zinc diffusion along the Σ11 (113)[1-10] symmetric tilt grain boundary in face-centered cubic rhodium; RPBE (remark: the same calculation in r2SCAN missed its lab check); Zn–V pair migration energy along [1-10] (Rh sites): 0.87 eV; Zn–V pair migration energy along [33-2] (Rh sites): 1.63 eV